formula & symmetry & case & theory & remark & result & measured \\
\hline
SrMg₂As₂ & #164 & neutral vacant As site, (0001) biaxial strain ε = -3% (indexed on the ordered crystal's axes), 30 atoms per cell & PBE & doubtful & net spin moment of the cell 0.333 μB; largest spin moment on one atom 0.009 μB & - \\
FeB-type hafnium monosilicide & - & (001)-oriented surface, film thickness 10.3 Å & PBEsol & doubtful: it includes the strain energy of another functional's geometry & surface energy 2.61 J/m2 & - \\
InAlGa₂As₃Sb & #8 & - & SevenNet-l3i5+D3(BJ) (machine-learned potential) & - & bulk modulus 58 GPa & - \\
NaLiSb₂Se₄ & #8 & - & PBEsol & - & lattice constant a 5.773 Å; lattice constant b 5.732 Å; lattice constant c 11.71 Å & - \\
SnSi₄C₅ & #8 & neutral vacant C site (site 4 of 5), periodic cell with 30 atoms & LDA & doubtful: the moment doesn't fit the electron count, so bands are partly filled on this k-mesh & calculated widest gap near the Fermi level 0.986 eV; calculated gap between filled and empty levels 0.000 eV & - \\
TaWMo₂ & #35 & - & EAM (force field) & - & bulk modulus 258 GPa & - \\
Mo₂AsP & #31 & (100)-oriented surface, film thickness 9.9 Å & r²SCAN & - & work function 4.43 eV & - \\
Al2GaAs3 & I-4m2 & (100) surface, 8.0 Å film & PBEsol & - & surface energy 0.77 J/m2 & - \\
Zr2Pt3S3Se7 & P3m1 & As substituting for Se (site 7 of 7), 14.3% As & r2SCAN+D3(BJ) & - & density of states within about 0.4 eV of the Fermi level 0.207 states/eV per atom & - \\
W₃Se₅S & - & Sb-for-Se substitution (site 2 of 3) in a sheet, 1 out of 20 & PBEsol & doubtful & work function 5.05 eV & - \\
Mg4CdSe5 & R3m & - & AM05 & - & electron effective mass 0.17 m_e & - \\
GeTiO₃ & - & Li-for-Ge substitution in a sheet, 1 out of 6 & PBEsol & doubtful & electron affinity 4.94 eV & - \\
InGaAl₂P₂N₂ & #6 & - & MACE-MPA-0 (machine-learned potential) & - & shear modulus (Hill average) 39.06 GPa; Young's modulus (Hill average) 104.0 GPa; highest zone-centre vibration of the computed cell 526.6 cm⁻¹; energy of mixing from InGaAl2N4 and InGaAl2P4 in the Pm structure 157.2 meV/atom; Poisson's ratio (Hill average) 0.331; Vickers hardness (empirical estimate) 5.898 GPa & - \\
wurtzite boron phosphide & - & (112̄0)-oriented surface, film thickness 4.7 Å & r²SCAN & - & surface energy 1.84 J/m2 & - \\
YCoGa₅ & #123 & neutral Ga antisite on the Y site, supercell size: 28 atoms, reference: pure elements & r²SCAN & doubtful: it includes the strain energy of another functional's geometry & formation energy 4.07 eV & - \\
Ru₅Rh₂ & #12 & - & PET-OMat-S (machine-learned potential) & - & shear modulus (Hill average) 170.8 GPa; Young's modulus (Hill average) 426.1 GPa; Poisson's ratio (Hill average) 0.247; longitudinal speed of sound in a polycrystal 6.467 km/s; transverse speed of sound in a polycrystal 3.747 km/s; elastic Debye temperature 515.3 K & - \\
Cu₂Al₃ & #164 & (0001)-oriented surface, film thickness 10.0 Å & PBEsol & - & mean distance to the nearest neighbour 2.487 Å; distance between the film's outermost nuclei 8.527 Å; shortest distance between two atoms 2.471 Å & - \\
IrPt₂Ni₅Si₄ & #156 & - & PBE & - & lattice constant a 3.918 Å; lattice constant c 11.48 Å & - \\
cotunnite (lead(II) chloride) & #62 & (010)-oriented surface, film thickness 6.7 Å & PET-MAD-S 1.6 (machine-learned potential) & - & surface energy 0.22 J/m2 & - \\
NaLiS₃ & #36 & - & PBEsol & doubtful: the cell and its end members may not have kept one structure & energy of mixing from Na2S3 and Li2S3 in the Cmc21 structure -8.458 meV/atom & - \\
HfZr₃O₈ & #38 & N-for-O substitution (site 1 of 6), 12.5% N doping & vdW-DF-C09 & - & net spin moment of the cell 1 μB; largest spin moment on one atom 0.613 μB & - \\
SnSi₂Ge₃ & #156 & (112̄0)-oriented surface, H-passivated thin film, t = 8.1 Å & PBEsol & - & ionization potential 4.53 eV & - \\
SnGe₅ & #44 & As-for-Ge substitution (next to 2 Ge and 2 Sn), +1.6% biaxial strain in the (100) plane (cubic {110}), 20% As substitution & r²SCAN & - & density of states within about 0.4 eV of the Fermi level 0.382 states/eV per atom & - \\
Heusler Ni₂MnIn & - & (110)-oriented surface, film thickness 8.4 Å & RPBE & - & work function 4.13 eV & - \\
NaLi₃H₈O₄Cl₄ & #12 & - & PBE & - & calculated band gap 5.17 eV & - \\
PdNiGeSi & Pmn21 & (100) surface, 6.8 Å film & SevenNet-0 (machine-learned potential) & - & surface energy 0.90 J/m2 & - \\
HfTiSi₂ & #11 & (010)-oriented surface, film thickness 5.5 Å & AM05 & - & work function 3.94 eV & - \\
Ru₄GeSi₃ & #146 & In-for-Ge substitution, 1 out of 4 & PBE & doubtful: it includes the strain energy of another functional's geometry & substitution energy 1.52 eV & - \\
Pb₅S₄Te & #12 & neutral vacant Pb site (site 2 of 3), periodic cell with 30 atoms & PW91 & - & calculated widest gap near the Fermi level 0.865 eV; calculated gap between filled and empty levels 0.000 eV & - \\
HfTiO₄ (hafnium titanate) & #13 & - & PBEsol & - & calculated band gap 2.87 eV & HfTiO4 (orthorhombic, Pbcn): optical gap = 3.42 eV (film, annealed, indirect allowed transition, XPS Hf:Ti 0.38:0.62, optical absorption) \\
Pb₆Se₂STe₃ & #8 & - & PET-MAD-S 1.6 (machine-learned potential) & - & shear modulus (Hill average) 21.84 GPa; Young's modulus (Hill average) 55.98 GPa; highest zone-centre vibration of the computed cell 168.2 cm⁻¹; energy of mixing from Pb2SeTe and Pb2STe in the Cm structure -0.736 meV/atom; Poisson's ratio (Hill average) 0.281; longitudinal speed of sound in a polycrystal 3.015 km/s & - \\
WMo & Cmmm & (010) surface, 4.5 Å film & PBE & - & surface energy 2.90 J/m2 & - \\